Computed values

compound & space group & method & result \\
\hline
AsN₅P₂ & Cm, #8 & GGA-PBEsol & mean bond length at the P site for 4-fold coordination 1.692 Å; mean bond length at the As site for 4-fold coordination 1.849 Å \\
AlGaPSb & Pm & GGA-PBE & mean bond length at the P site for 4-fold coordination 2.465 Å \\
AlGa₅P₆ & Cm, #8 & GGA-PBE & mean bond length at the P site for 4-fold coordination 2.384 Å \\
AsGa₅N₂P₂ & Cm, #8 & GGA-PBE & mean bond length at the P site for 4-fold coordination 2.358 Å; mean bond length at the N site for 4-fold coordination 2.054 Å \\
AsO₁₀PTa₂ & C2, #5 & r²SCAN & mean bond length at the P site for 4-fold coordination 1.531 Å; mean bond length at the As site for 4-fold coordination 1.682 Å \\
Al₃Ga₂In₃NP₇ & Cm, #8 & GGA-PBEsol & mean bond length at the P site for 4-fold coordination 2.419 Å; mean bond length at the N site for 4-fold coordination 2.142 Å \\
AsIn₈PSb₆ & Imm2, #44 & r²SCAN & mean bond length at the P site for 4-fold coordination 2.647 Å \\
Al₆AsP₂Sb₃ & Pmm2, #25 & GGA-PBEsol & mean bond length at the P site for 4-fold coordination 2.419 Å \\
AlAs₂In₄P₂Sb & C2, #5 & GGA-PBEsol & mean bond length at the P site for 4-fold coordination 2.517 Å; mean bond length at the As site for 4-fold coordination 2.596 Å \\
InAl3As2P2 & C2 & GGA-PBEsol & mean bond length at the P site for 4-fold coordination 2.418 Å; mean bond length at the As site for 4-fold coordination 2.493 Å \\
Al₂B₂PSb₃ & Fmm2, #42 & GGA-PBEsol & mean bond length at the P site for 4-fold coordination 2.187 Å \\
Al4SbPAs2 & Pm & GGA-PBE & mean bond length at the P site for 4-fold coordination 2.441 Å; mean bond length at the Sb site for 4-fold coordination 2.627 Å \\
Al₂AsGa₂P₃ & Fmm2, #42 & r²SCAN & mean bond length at the P site for 4-fold coordination 2.373 Å \\
In3Ga2Al3P3N5 & Cm & GGA-PBEsol & mean bond length at the P site for 4-fold coordination 2.348 Å; mean bond length at the N site for 4-fold coordination 2.081 Å \\
Al₂As₃Ga₈PSb₆ & P1, #1 & GGA-PBE & mean bond length at the P site for 4-fold coordination 2.444 Å \\
Al4AsP2Sb & Amm2 & GGA-PBE & mean bond length at the P site for 4-fold coordination 2.427 Å \\
As₃Cd₂PSn₂ & C2, #5 & r²SCAN & mean bond length at the P site for 4-fold coordination 2.558 Å; mean bond length at the As site for 4-fold coordination 2.640 Å \\
Cu₂N₃PRb₂Ti₂ & Fmm2, #42 & GGA-PBEsol & mean bond length at the P site for 4-fold coordination 2.351 Å \\
In4Ga2As2PSb3 & C2 & GGA-PBEsol & mean bond length at the P site for 4-fold coordination 2.485 Å; mean bond length at the As site for 4-fold coordination 2.604 Å \\